DFT results

With HSE06, we obtain for hexagonal Bi2 Cd3 I12 in P622, no. 177 a calculated band gap E_g of 3.59 eV. With HSE06, we obtain for tetragonal Ag1 Bi1 O1 S1 in P4/nmm, no. 129 a calculated lowest direct bandgap of 1.70 eV. Calculations on ThCr2Si2-type PrCo2Si2 with PBE yield a volume per atom of 15.8 Å^3/atom. With r²SCAN+U+rVV10, we obtain for Cs2LiMoCl6 in R-3 a maximum local moment m_max of 2.07 μ_B and a saturation magnetization of 0.00 T. With r²SCAN, we obtain for orthorhombic ordered Cs0.75Li0.25Sn in Cmcm, no. 63 a crystal density of 3.99 g/cm³, an E_compound − E_competing phases of 25 meV atom⁻¹ and an E_coh of 2.48 eV/atom. Calculations on orthorhombic Cl5 Mn1 Na4 in Cmcm, no. 63 with r²SCAN+U+rVV10 yield a maximum local moment m_max of 4.67 μ_B, a saturation magnetization of 0.00 T and a FM stabilisation energy against the most favourable competing order of -207.7 meV per magnetic atom. With HSE06, we obtain for orthorhombic Br1 O3 Rb1 Sb2 in Fmm2, no. 42 a calculated band gap E_g of 3.97 eV. Calculations on cubic Cr1 O6 Sr2 Zr1 in Fm-3m, no. 225 with r²SCAN+U yield a net magnetization of 0.00 Bohr magnetons per atom.